DFT (r2SCAN) predicts that CrCuAl2 (space group No. 123) has an interband ε2 averaged over 800–2500 nm of 29.